Computed values

When tetragonal BiOCl in P4/nmm is calculated with r2SCAN+rVV10, the calculated E_g^dir is 3.378 eV. When it is measured, the smallest direct gap is 3.5 eV (298 K, optical absorption).
When Al₃NP₂ in No. 21 (uniaxial [100] strain of +1%) is calculated with DFT-PBEsol, the distance from phosphorus to the furthest atom in its first coordination sphere is 2.364 angstrom and the average transverse strain is -0.332 %.
We ran DFT-HSE06 on WMoSe₂Te₂ in No. 156 (under biaxial strain of -1.5% in the (0001) plane, other dimensions fixed) and found that its calculated E_g^dir is 1.761 eV.
When GeSi₂N₄ in No. 6 (uniaxial [100] strain of -0.8%) is calculated with GFN1-xTB (tight binding), the calculated E_g^dir is 3.955 eV.
When CdI2-type SnSe₂ ([11̄00], [112̄0] shear strain component = +3%) is calculated with HSE06@PBE, the calculated band gap E_g is 0.79 eV. Experimentally, unstrained SnSe2 (CdI2 type, P-3m1) has a band gap of 0.97 eV (single crystal, 300 K, indirect, forbidden transitions, optical absorption edge).
When an atomically thin sheet of SnSSe (fixed PtSSe cell) is calculated with DFT-PBEsol, the calculated E_g^dir is 0.903 eV.
When YNbNiZn in Pm is calculated with DFT-PBE, the formation energy per atom is -0.05 eV/atom.
We ran DFT-PBEsol on CoInNi in No. 156 and found that its total magnetic moment per atom is 0.00 Bohr magnetons per atom.
We ran DFT-PBEsol on HfSi in No. 221 and found that its mass per unit volume is 9.928 g/cc, its mean nearest-neighbour distance is 2.821 angstrom, its lattice constant a is 3.257 angstrom and its shortest Hf nearest-neighbor distance is 2.821 angstrom. Experimentally, HfSi (Pnma) has a density of 10.28 g/cm³ (X-ray).
When Sc₂BN₃ in No. 164 is calculated with DFT-PBEsol, the cell volume per atom is 9.2 Å³/atom.
We ran PET-MAD-S 1.6 (machine-learned potential) on CsSnI₂Br perovskite in No. 123 and found that its formation energy per atom is -1.29 eV/atom.
When W4CrN5 in I4/m (at 3 GPa) is calculated with DFT-r2SCAN, the density of states N(E) averaged over approximately E_F ± 0.2 eV is 0.237 states/eV per atom and the max. atomic spin moment m_s is 2.947 Bohr magnetons.
We ran HSE06@PBE on Sn₃PtSe₈ in No. 12 and found that its calculated E_g^dir is 1.375 eV.
We ran DFT-PBE on CdInGaSe₄ in No. 82 (under biaxial strain of -4.5% in the (110) plane, other dimensions fixed) and found that its effective mass of electrons is 0.11 m0.
When CuAu-ordered GaInP2 in P-4m2 (+0.8% biaxial strain in the (001) plane) is calculated with PET-OMat-S (machine-learned potential), the total energy per atom referenced to zero strain is 0.937 meV/atom and the average of the two in-plane principal stresses (tension taken as positive) is 0.791 GPa.
When t-Se (uniaxial [0001] strain of -1%) is calculated with PBE+D3(BJ), the lattice constant a is 4.065 angstrom, the c lattice constant is 5.082 angstrom, the mass per unit volume is 5.409 g/cc, the mean nearest-neighbour distance is 2.440 angstrom, the shortest bond length from Se to its first coordination sphere is 2.440 angstrom and the distance from selenium to the furthest atom in its first coordination sphere is 2.440 angstrom. When unstrained Se (gray (hexagonal), P3121) is measured, a = 4.36, c = 4.95 Å. When unstrained Se (gray (metallic), hexagonal, P3121) is measured, the density is 4.81 g/cm³ (293 K).